Calculated properties

At the DFT-r2SCAN level, the (10-10) surface of Hf3Zr3GaBi2 (P-62m) (6.6 Å film) shows a calculated band gap of 0.00 eV.
At the DFT-PBEsol level, a neutral S_Se center in ordered ScSe0.8S0.2 (I4/m) (30-atom simulation cell) (remark: doubtful: the average over energy may be far from the value at the Fermi level itself, and can even change the other way) shows a density of electronic states g(E) within roughly 0.4 eV on either side of the Fermi level of 0.523 states/eV per atom.
At the DFT-r2SCAN level, ordered Mg0.25Cd0.75S0.25Te0.75 (11-20) (R3m) (8.9 Å thick film) shows a valence band maximum below the vacuum level of 5.84 eV.
According to r²SCAN+rVV10, PdNi2Sn4 (110) (C2/m) (3.9 Å thick film) (remark: doubtful) has a density of electronic states g(E) within roughly 0.2 eV on either side of the Fermi level of 0.601 states/eV per atom.
At the DFT-HSE06 level, a neutral Sr_Al center in strontium thioaluminate (SrAl2S4) (Cccm) (28 atoms per supercell, pure elements as reference) (remark: doubtful: it includes the strain energy of another functional's geometry) shows a formation enthalpy of 1.61 eV.
At the DFT-r2SCAN level, Y2Mn2Ga2B (C2/m) shows a mean nearest-neighbour distance of Mn of 1.981 angstrom.
At the DFT-PBEsol level, a S_Cl center in LiAgCl2 (I-42d) (1 in every 16 substituted) shows a total spin magnetic moment of the cell of 1 μ_B and a largest atomic spin magnetic moment of 0.328 μ_B.
According to PET-OMat-S (machine-learned potential), ordered BeSn0.5Si0.5As2 (I-4) has an arithmetic mean of the Voigt and Reuss shear moduli of 46.22 GPa, a Hill-averaged Young's modulus of 112.6 GPa, a C11 of 109.8 GPa, a C12 of 45.65 GPa, a C13 of 44.25 GPa and a C33 of 111.6 GPa.
According to DFT-r2SCAN, Cu2Al3 (11-20) (P-3m1) (4.1 Å thick film) has a WF of 4.51 eV.
According to DFT-r2SCAN, a thin film exposing the (110) face of Sr2Cu (approximately 8 Å thick, with Pd on the outermost Cu sites) has a density of electronic states g(E) within roughly 0.2 eV on either side of the Fermi level of 0.567 states/eV per atom.
According to DFT-HSE06, Cu4P4As3N5 (P1) has a calculated band gap of 0.95 eV.
At the DFT-PBEsol level, a neutral C vacancy in CaCoC2O6 (R-3) (40-atom cell, from the pure elements) shows a formation enthalpy of 4.58 eV.
At the DFT-r2SCAN level, MnAl5 (P2_1/m) shows a density of electronic states g(E) within roughly 0.4 eV on either side of the Fermi level of 0.497 states/eV per atom.
According to DFT-PBEsol, NiAg2Al5 (R3m) has a V/N of 15.4 Å³/atom.
At the DFT-HSE06 level, LaY5As6 (010) (C2/m) (18.5 Å thick film) (remark: doubtful: it includes the strain energy of another functional's geometry) shows a surface energy of 1.46 J/m².
At the PBEsol0 level, Na7PbLi8S8 (Cm) (two widely spaced dopants) (remark: doubtful: it includes the strain energy of another functional's geometry) shows a pairwise interaction energy ΔE_int (positive = repulsive) of -0.181 eV.
At the DFT-r2SCAN level, a neutral Va_Te center (site 3 of 4) in AuSn3Te4 (R3m) (32 atoms per supercell, pure elements as reference) shows a formation enthalpy of 1.19 eV.
At the DFT-HSE06 level, a neutral Va_Cu center in CuPtSb (F-43m) (24-atom simulation cell) shows a density of electronic states g(E) within roughly 0.4 eV on either side of the Fermi level of 0.404 states/eV per atom.
At the DFT-HSE06 level, ordered WSnTe2.5S1.5 (P1) shows a calculated band gap of 0.00 eV.
According to DFT-r2SCAN, MnRhCoGa (110) (F-43m) (6.2 Å thick film) (remark: doubtful) has a surface energy of 1.92 J/m².
According to DFT-r2SCAN, a thin film exposing the (100) face of CuAl8 (parent-cubic {110} orientation, with a thickness of about 8 Å) has a density of electronic states g(E) within roughly 0.2 eV on either side of the Fermi level of 0.319 states/eV per atom.
At the DFT-PBEsol level, Ir4RhAl5 (P4/mmm) shows a C33 of 374.1 GPa, a C44 of 132.3 GPa, a νH of 0.290, a longitudinal sound velocity vl (polycrystalline) of 5.627 km/s, a polycrystalline transverse sound velocity of 3.059 km/s and a Debye temperature ΘD from the average sound velocity of 428.6 K.
According to DFT-r2SCAN, the (111) surface of ScRh3 (Pm-3m) (6.7 Å film) has a density of electronic states g(E) within roughly 0.2 eV on either side of the Fermi level of 1.102 states/eV per atom.
At the r²SCAN+rVV10 level, TlCr5Se8 (C2/m) shows a calculated width of the largest electronic gap close to EF of 0.411 eV and a calculated gap between the highest occupied and lowest unoccupied levels of 0.411 eV.